MoSe<sub>2</sub> (molybdenum(IV) selenide), sheet, +2.4% in-plane uniaxial strain perpendicular to the shortest lattice vector, other dimensions fixed / LDA / total energy per atom referenced to zero strain 6.385 meV/atom / in-plane uniaxial stress (+ tensile, − compressive) 2.708 N/m